Simulation summary

## 2D heterostructure CaI2/MoSi2N4
HSE06 with r2SCAN's spin-orbit shift results
computed band gap of MoSi2N4: 2.40 eV
computed band gap of CaI2: 4.65 eV

## Pd2Si(10-10)/tetragonal BaTiO3(110) junction
r2SCAN+rVV10 results
smallest cross-interface atomic separation: 1.67 Å
interface dipole barrier: 1.08 eV